Calculated properties

When the reaction Ru(dmbd)(CO)3 → Ru(dmbd)(CO)2* + CO (Ru(dmbd)(CO)3 = tricarbonyl(2,3-dimethylbutadiene)ruthenium) on silicon (100)-(2×1) surface in which every dimer carries one NH2 group and one hydrogen atom (NH2 always on the same side of the row) (1.18 nm² of surface per supercell) is calculated with r²SCAN+rVV10, the Ru–N bond length of the newly formed bond in the product is 2.28 Å.